First-principles data

formula & space group & system & method & remark & result \\
\hline
FePdPt & I4mm & - & r²SCAN & - & density 13.87 g/cm³; energy above competing phases 10 meV/atom; cohesive energy 5.05 eV/atom; states at Fermi level 0.58 per eV per atom \\
TiTeF8 & Pbca & - & r2SCAN+rVV10 & - & density 3.91 g/cm³; energy above competing phases 3 meV/atom; cohesive energy 4.41 eV/atom \\
La2SbO5 & P-1 & - & r2SCAN+rVV10 & - & volume 15.6 Å³/atom \\
SrCuFeO3 & P4/nmm & - & r2SCAN+U & - & magnetic moment 0.00 μB/atom \\
rhombohedral Al4C3 & R-3m & - & diffusion Monte Carlo on cohesion (with LDA's fixed nodes, against r2SCAN) & - & correction by diffusion Monte Carlo to the cohesive energy -0.02 eV per atom \\
FeHfF6 & Immm & - & r2SCAN+U & - & formation energy -3.49 eV/atom \\
CoPdGe & Pnma & double counting: fixed, bands: pbesol, kelvin: 600 & PBEsol+DMFT at 600 K with a fixed double counting, paramagnetic & - & paramagnet's gap by DMFT 0.0 eV; mass enhancement by DMFT 1.52; electronic heat capacity coefficient γ by DMFT, per formula unit 9.8 mJ/(mol K²); paramagnet's largest lasting local moment along one axis by DMFT 0.33 μB; largest instantaneous local moment along one axis by DMFT 1.41 μB \\
Cu3ScO3 & P-1 & - & r²SCAN & - & volume 12.9 Å³/atom \\
Ni3TiO5 & P-1 & - & r2SCAN+U & - & volume 9.8 Å³/atom \\
NaRh2NbO6 & P63/m & - & r²SCAN & - & computed least direct gap 1.52 eV \\
LiFeCr4S8 & F-43m & (1 0 0)-oriented surface & r²SCAN & may be polar & surface energy 0.67 J/m2 \\
NiB3 & C2/m & - & r²SCAN & - & magnetic moment 0.00 μB/atom \\
Fe3Te & P6_3/mmc & - & r²SCAN & - & largest atomic moment 2.84 μB; magnetisation 0.00 T; size of the spin polarisation at Fermi level 0.00 %; lead of parallel spins over the best other order -16 meV per magnetic atom \\
NiCo3Te8 & P-3m1 & - & r²SCAN & - & density 7.41 g/cm³; energy above competing phases 5 meV/atom; cohesive energy 3.26 eV/atom; states at Fermi level 0.39 per eV per atom \\
SiB2CS2 & P3m1 & - & r2SCAN+rVV10 & - & formation energy -0.42 eV/atom \\
Zn3In4Te9 & C2 & (2 0 -1)-oriented surface & r2SCAN+rVV10 & may be polar & surface energy 0.53 J/m2 \\
CrSn3P4 & P2/c & - & r2SCAN+rVV10 & - & density 5.43 g/cm³; cohesive energy 3.54 eV/atom; states at Fermi level 0.291 per eV per atom \\
NaAgCuAuS2 & P2_1/c & - & r²SCAN & - & formation energy -0.48 eV/atom \\
Mo9O26 & P2/c & - & r2SCAN+U & the magnetic order is undecided & largest atomic moment 0.20 μB; magnetisation 0.00 T; lead of parallel spins over the best other order 0.0 meV per magnetic atom \\
L10 PdCd & - & - & HSE & - & computed band gap 0.00 eV \\
Th3HfO8 & Pm-3m & - & r²SCAN & - & formation energy -4.00 eV/atom \\
InCr2BS6 & P2_1/m & - & r2SCAN+rVV10 & - & largest atomic moment 2.77 μB; magnetisation 0.37 T; lead of parallel spins over the best other order 2 meV per magnetic atom \\
TiRu2P3 & Pnma & - & r2SCAN+rVV10 & - & volume 14.2 Å³/atom \\
ZrCo3 & R-3m & - & r2SCAN with spin-orbit coupling, self-consistent & - & self-consistent anisotropy constant K in r2SCAN 1.23 MJ/m³; self-consistent anisotropy energy per magnetic atom in r2SCAN 0.137 meV \\